At the r2SCAN level, monoclinic Co<sub>5</sub>Pt<sub>3</sub>Ge<sub>4</sub> (#6) (remark: doubtful: the cell and its end members may not have kept one structure) shows a ΔE<sub>mix</sub> vs. Pnma Co<sub>2</sub>Ge and Pnma Pt<sub>2</sub>Ge of -1.195 meV/atom.